DFT results

InGaZnO4 (amorphous, low density, 5.53 g/cm³), metal with a share of the trapped electrons at interstitial H (charge -1; with two electrons trapped on metals) | HSE06 ΔSCF on r2SCAN geometries (remark: not checked against measurements; a learned potential made the glass; most sites may ionize in a larger cell; some sites include a lasting rearrangement of the glass; most sites are probably less stable than at charge +1) | 1σ width of the Zn 2p core-level shift (CLS) distribution for the 8 sites where that species is Zn 0.20 eV
amorphous gallium zinc oxide with an atomic Ga:Zn ratio of 1:5, nearest metal to an H on metal at interstitial H (charge -1) | r2SCAN ΔSCF (remark: not checked against measurements; a learned potential made the glass; some sites include a lasting rearrangement of the glass; most sites probably have a lower form) | 1σ width of the Zn 2p core-level shift (CLS) distribution for the 7 sites where that species is Zn 0.21 eV